With DFT (r2SCAN), we obtain for Sr2PtAuGa4 [Amm2] an interband ε2 at 3 eV of 12 and an interband ε2 at 5 eV of 5.2.